r2SCAN predicts that As2LaMgNi2 in P-3m1, #164 has a heat of formation of -0.85 eV/atom.
r2SCAN gives Bi15O48Ti12Y in P1, #1 a heat of formation of -2.38 eV/atom.
r2SCAN predicts that MgPt4TiZn2 in P4/mmm, #123 has a heat of formation of -0.81 eV/atom.
r2SCAN gives C2HfSb2Zr3 in P3m1, #156 a heat of formation of -0.89 eV/atom.
r2SCAN gives Cs2F6Os in I4/mmm, #139 a heat of formation of -2.53 eV/atom.
r2SCAN predicts that IrRhScTi in F-43m, #216 has a heat of formation of -0.96 eV/atom.
r2SCAN gives Fe3VSe4 in P-4 a heat of formation of -0.51 eV/atom.
r2SCAN gives Au4Ga3Y2Zn in P-4m2, #115 a heat of formation of -0.65 eV/atom.